Q: What does DFT-r2SCAN give for As4 Cs1 Th3 (R$\bar{3}$m, rhombohedral)?
A: The magnetic moment per atom is 0.00 Bohr magnetons per atom.

Q: What does DFT-r2SCAN give for double perovskite Ca$_{3}$WO$_{6}$?
A: The magnetic moment per atom is 0.00 Bohr magnetons per atom.

Q: What does DFT-PBEsol give for ThRhSbP (P4/nmm)?
A: The magnetic moment per atom is 0.00 Bohr magnetons per atom.

Task: estimate the DFT-r2SCAN result for LiAu(IO3)4 (P-1).
Answer: magnetic moment per atom 0.00 Bohr magnetons per atom

Q: What does r2SCAN+rVV10 give for anorpiment (As$_{2}$S$_{3}$)?
A: The magnetic moment per atom is 0.00 Bohr magnetons per atom.

Task: estimate the DFT-r2SCAN result for Ir3 Zn1 (I4/mmm, tetragonal).
Answer: magnetic moment per atom 0.00 Bohr magnetons per atom

Task: estimate the r2SCAN+D4 result for AlGeSe (P-3m1).
Answer: magnetic moment per atom 0.00 Bohr magnetons per atom

Q: What does r2SCAN+rVV10 give for O5 Pa1 Te1 Th2 (P4/nmm, tetragonal) (remark: the magnetic order is undecided)?
A: The magnetic moment per atom is 0.11 Bohr magnetons per atom.

Q: What does DFT-r2SCAN give for Al7 Cu1 Th4 (Fmm2, orthorhombic)?
A: The magnetic moment per atom is 0.00 Bohr magnetons per atom.

Task: estimate the r2SCAN+rVV10 result for I1 Lu1 S1 (R$\bar{3}$m, rhombohedral).
Answer: magnetic moment per atom 0.00 Bohr magnetons per atom

Q: What does DFT-r2SCAN give for 2H-YCuO2 (P63/mmc)?
A: The magnetic moment per atom is 0.00 Bohr magnetons per atom.

Q: What does DFT-PBEsol give for Al2 Te4 Zn1 (Pmn2$_{1}$, orthorhombic)?
A: The magnetic moment per atom is 0.00 Bohr magnetons per atom.

Q: What does r2SCAN+rVV10 give for PbLaCuS3 (Pnma)?
A: The magnetic moment per atom is 0.00 Bohr magnetons per atom.

Q: What does DFT-r2SCAN give for Co1 Ga5 Sc1 (P4/mmm, tetragonal)?
A: The magnetic moment per atom is 0.00 Bohr magnetons per atom.

Task: estimate the r2SCAN+rVV10 result for Pd1 Pt1 Zr1 (I4mm, tetragonal).
Answer: magnetic moment per atom 0.00 Bohr magnetons per atom

Task: estimate the DFT-r2SCAN result for Ga1 Pd1 (Pm$\bar{3}$m, cubic).
Answer: magnetic moment per atom 0.00 Bohr magnetons per atom

Q: What does r2SCAN+rVV10 give for marcasite-type NiSe$_{2}$?
A: The magnetic moment per atom is 0.00 Bohr magnetons per atom.

Q: What does r2SCAN+rVV10 give for Nb3BrCl6 (I4/mmm)?
A: The magnetic moment per atom is 0.00 Bohr magnetons per atom.

Q: What does r2SCAN+rVV10 give for O6 Re1 Sb1 (R$\bar{3}$, rhombohedral)?
A: The magnetic moment per atom is 0.00 Bohr magnetons per atom.

Q: What does DFT-r2SCAN give for Cs1 Cu1 F6 Sn1 (I$\bar{4}$m2, tetragonal)?
A: The magnetic moment per atom is 0.00 Bohr magnetons per atom.

Task: estimate the r2SCAN+rVV10 result for As1 Pd5 Tl1 (P4/mmm, tetragonal).
Answer: magnetic moment per atom 0.00 Bohr magnetons per atom

Q: What does r2SCAN+rVV10 give for NaBaP7 (P21/m)?
A: The magnetic moment per atom is 0.00 Bohr magnetons per atom.

Task: estimate the DFT-PBE result for Lu1 Si1 (Cmcm, orthorhombic).
Answer: magnetic moment per atom 0.00 Bohr magnetons per atom

Task: estimate the DFT-PBEsol result for Ga1 Pa1 Te1 (I4/mmm, tetragonal).
Answer: magnetic moment per atom 0.00 Bohr magnetons per atom

Task: estimate the DFT-r2SCAN result for BaMg2Pb2 (I4/mmm).
Answer: magnetic moment per atom 0.00 Bohr magnetons per atom

Task: estimate the DFT-r2SCAN result for Ba1 Cu3 Mg2 (Cmmm, orthorhombic).
Answer: magnetic moment per atom 0.00 Bohr magnetons per atom

Q: What does r2SCAN+rVV10 give for O6 Re1 V1 (C2, monoclinic)?
A: The magnetic moment per atom is 0.00 Bohr magnetons per atom.

Q: What does DFT-r2SCAN give for Heusler ScNi$_{2}$Sn?
A: The magnetic moment per atom is 0.00 Bohr magnetons per atom.

Task: estimate the DFT-r2SCAN result for Ag2 Ca1 Lu1 (Fm$\bar{3}$m, cubic).
Answer: magnetic moment per atom 0.00 Bohr magnetons per atom

Task: estimate the DFT-r2SCAN result for Ca2MnIrSi2 (P4/nmm).
Answer: magnetic moment per atom 0.00 Bohr magnetons per atom

Task: estimate the r2SCAN+rVV10 result for As1 Ca4 Cl5 (C2/m, monoclinic).
Answer: magnetic moment per atom 0.00 Bohr magnetons per atom

Q: What does r2SCAN+rVV10 give for cubic FeS$_{2}$?
A: The magnetic moment per atom is 0.00 Bohr magnetons per atom.